Q: What does RPBE//rev-vdW-DF2 give for the bond scission of adsorbed CH3OH that gives CH3O* and H* on molybdenum (111) (remark: not checked against measurements)?
A: The reaction energy with each species adsorbed separately is -0.92 eV.

Task: estimate the optB88-vdW//rev-vdW-DF2 result for SiH3SiH2(ads) → SiH3(ads) + SiH2(ads) on Ru(0001) (remark: not checked against measurements; an adsorbate has partly split).
Answer: reaction energy with each species adsorbed separately -0.18 eV

Q: What does r2SCAN+rVV10 give for the etch step (*O)3Si(OH) + HCl(g) → (*O)3SiCl + H2O(g) (HCl replacing OH) on amorphous SiO2 with 1.4 free OH per nm² (at the Si that starts bonded to O at 1.62, O at 1.64, O at 1.64 and O at 1.66 Å, whose 1.62 Å bond breaks, 1.45 nm² cell) (remark: not checked against measurements; one patch of a glass that a learned potential made; one site of one small amorphous model; other bonds change too; the surface is metastable, as it has a lower form)?
A: The reaction energy from separated reactants to separated products is 0.14 eV, the energy of the adsorbed products relative to the separated reactants is -0.23 eV and the E_des of the gaseous product is 0.37 eV.

Task: estimate the rev-vdW-DF2 result for the reaction cyclo[C(CH3)N(CH3)SiHN(CH3)]* → cyclo[C(CH3)N(CH3)SiN(CH3)]* + H* on Ir(111) (remark: not checked against measurements).
Answer: reaction energy with each species adsorbed separately 0.22 eV

Task: estimate the optB88-vdW//rev-vdW-DF2 result for Al(CH3)I(a) → AlI(a) + CH3(a) at the Al-terminated Al3Ti(110) surface (remark: this method puts whole depositions too far uphill).
Answer: reaction energy with each species adsorbed separately 0.49 eV

Task: estimate the PBE0-D3(BJ) on r2SCAN+rVV10 geometries result for the reaction Al-N + H2 → Al-H + H-N of one molecule with one Al-N bond in a-AlN (lowest found in a search over such bonds) (remark: the same calculation in r2SCAN+rVV10 missed its lab check on reaction energies; a learned potential made the glass; the search is unsure in glasses with a metal; the attacked bond doesn't fully break).
Answer: energy of reaction from the separated gas molecule and glass, negative when energetically favored -1.20 eV

Q: What does rev-vdW-DF2 give for the reaction CO* → C* + O* on Ni/Si-terminated NiSi(111) precovered with 13.0 Si per nm² (1.16 nm² cell) (remark: not checked against measurements; the surface itself rearranges)?
A: The reaction energy with each species adsorbed separately is -1.45 eV.

Task: estimate the r2SCAN+rVV10//rev-vdW-DF2 result for the reaction H2* → 2 H* on Al/Ni-terminated NiAl(110) precovered with 8.5 Cl per nm² (0.94 nm² cell) (remark: not checked against measurements).
Answer: reaction energy with each species adsorbed separately 0.43 eV